When the (11$\bar{2}$0) face of rhombohedral ZnLaAsN (R3m) (4.0 Å film) is calculated with mBEEF, the electronic DOS in a window of about ±0.2 eV centered on the Fermi energy is 0.924 states/eV per atom.

When the (010) surface of La2WMoC3 (Cm) (6.8 Å film) is calculated with rev-vdW-DF2, the electronic DOS in a window of about ±0.2 eV centered on the Fermi energy is 0.605 states/eV per atom.

We ran DFT-PBEsol on hexagonal Ni$_3$Rh (P6$_3$/mmc) and found that its electronic DOS in a window of about ±0.2 eV centered on the Fermi energy is 1.627 states/eV per atom, its spin polarization near E$_F$ is -61.53 % and its largest on-site spin moment is 0.802 μ_B.

We ran DFT (LDA) on the (0001) surface of Mg4PdAu2 (R-3m) (14.6 Å film) and found that its electronic DOS in a window of about ±0.2 eV centered on the Fermi energy is 0.371 states/eV per atom.

When Sr2Pd (I4/mcm) is calculated with HSE12s, the electronic DOS in a window of about ±0.2 eV centered on the Fermi energy is 0.444 states/eV per atom.

We ran AM05 on the (110) face of cubic GaCoRuGe (F$\bar{4}$3m) (8.3 Å film) and found that its electronic DOS in a window of about ±0.2 eV centered on the Fermi energy is 0.638 states/eV per atom.

We ran DFT (r2SCAN) on the (100) surface of AuCu2SiS4 (I-42m) (13.4 Å film) and found that its electronic DOS in a window of about ±0.2 eV centered on the Fermi energy is 0.615 states/eV per atom.

When the (110) surface of MgY2Se3 (I4/mmm) (11.2 Å film) is calculated with DFT (r2SCAN), the electronic DOS in a window of about ±0.2 eV centered on the Fermi energy is 0.386 states/eV per atom.

When a (11$\bar{2}$0)-oriented film of Hg$_2$Yb (about 10 Å thick) is calculated with DFT-PBEsol (remark: doubtful), the electronic DOS in a window of about ±0.2 eV centered on the Fermi energy is 1.360 states/eV per atom.

We ran DFT (r2SCAN) on the (10$\bar{1}$1) face of trigonal Al$_2$Cu$_3$Pd$_4$ (P$\bar{3}$m1) (9.9 Å film) (remark: doubtful) and found that its electronic DOS in a window of about ±0.2 eV centered on the Fermi energy is 0.397 states/eV per atom.

We ran HSEsol on the (110) face of cubic Pt$_2$YCa (Fm$\bar{3}$m) (9.7 Å film) (remark: doubtful) and found that its electronic DOS in a window of about ±0.2 eV centered on the Fermi energy is 0.362 states/eV per atom.

We ran DFT-PBEsol on the (101) face of tetragonal AlPt$_5$ (P4/mmm) (10.8 Å film) and found that its electronic DOS in a window of about ±0.2 eV centered on the Fermi energy is 0.961 states/eV per atom.

When the (110) face of cubic AlPtCoMn (F$\bar{4}$3m) (8.4 Å film) is calculated with DFT (r2SCAN), the electronic DOS in a window of about ±0.2 eV centered on the Fermi energy is 0.353 states/eV per atom and the largest on-site spin moment is 4.024 μ_B.

When the (10$\bar{1}$0) face of hexagonal AlIrLu (P$\bar{6}$2m) (12.0 Å film) is calculated with hybrid DFT (HSE06), the electronic DOS in a window of about ±0.2 eV centered on the Fermi energy is 0.571 states/eV per atom.

We ran LDA (VWN) on a two-dimensional crystal of monoclinic MoSnS$_3$Se (C2/m) (2 layers) and found that its electronic DOS in a window of about ±0.2 eV centered on the Fermi energy is 0.436 states/eV per atom.

We ran vdW-DF2 on a (100)-oriented film of InPd$_2$Y$_2$ (about 8 Å thick, with Pt for the outermost Pd) and found that its electronic DOS in a window of about ±0.2 eV centered on the Fermi energy is 0.728 states/eV per atom.

We ran DFT (LDA) on the (311) surface of L12 TaIr3 (Pm-3m) (3.5 Å film) and found that its electronic DOS in a window of about ±0.2 eV centered on the Fermi energy is 1.380 states/eV per atom.

When the (10$\bar{1}$0) face of hexagonal Cu$_3$Mg$_2$P (P6$_3$/mmc) (4.3 Å film) is calculated with DFT-PBEsol (remark: doubtful), the electronic DOS in a window of about ±0.2 eV centered on the Fermi energy is 0.191 states/eV per atom.

We ran BEEF-vdW on A15 Fe and found that its electronic DOS in a window of about ±0.2 eV centered on the Fermi energy is 1.048 states/eV per atom, its spin polarization near E$_F$ is -30.36 % and its largest on-site spin moment is 2.474 μ_B. When Fe (γ (fcc), Fm-3m) is measured, the ordered moment is 0.7 μB (for Fe, approximate, metastable γ-Fe at low temperature).

We ran DFT-PBEsol on the (100) face of tetragonal Ga$_2$Zr$_2$La (I4/mmm) (8.5 Å film) and found that its electronic DOS in a window of about ±0.2 eV centered on the Fermi energy is 1.437 states/eV per atom.

When the (110) face of monoclinic Nb$_2$TiC$_2$ (C2/c) (17.8 Å film) is calculated with WC, the electronic DOS in a window of about ±0.2 eV centered on the Fermi energy is 0.566 states/eV per atom.

When the (11$\bar{2}$0) face of trigonal PtCo$_2$Te$_6$ (P$\bar{3}$1m) (13.4 Å film) is calculated with EV93, the electronic DOS in a window of about ±0.2 eV centered on the Fermi energy is 0.691 states/eV per atom.

We ran r2SCAN+rVV10 on the (110) surface of Nb5S2 (I4/mmm) (4.7 Å film) and found that its electronic DOS in a window of about ±0.2 eV centered on the Fermi energy is 1.008 states/eV per atom.

When the (10$\bar{1}$0) face of hexagonal AgZr$_2$Sc$_6$ (P$\bar{6}$2m) (14.6 Å film) is calculated with BEEF-vdW, the electronic DOS in a window of about ±0.2 eV centered on the Fermi energy is 1.499 states/eV per atom.